Calculated properties

a-InZnO (In:Zn = 1:2), O atom (bonded to 2 In and 2 Zn; 3.26 Å from the defect) at an O vacancy (charge 0; the missing O was bonded to 5 Zn; nearest metals Zn at 1.7 Å, Zn at 1.8 Å, Zn at 2.0 Å, Zn at 2.1 Å and Zn at 2.5 Å) by r2SCAN (remark: such values missed their lab check; a learned potential made the glass; it may ionize in a larger cell) => NQCC C_Q for ¹⁷O -2.20 MHz, electric-field-gradient (EFG) asymmetry η 0.81